[r2SCAN+rVV10] BrClGe (C2/m, No. 12), at 2 GPa (remark: doubtful): hole mass (harmonic mean over directions) = 1.323 m_e
[r2SCAN meta-GGA] GaNb4Te8 (F-43m, No. 216): volume = 27.3 Å³/atom
[GGA-PBEsol] Al5Fe4Ir (P4/mmm, No. 123), +0.8% biaxial strain in the (001) plane: volume = 12.0 Å³/atom
[HSE06 hybrid DFT] AlHfSc (P6_3/mmc, No. 194): volume = 20.5 Å³/atom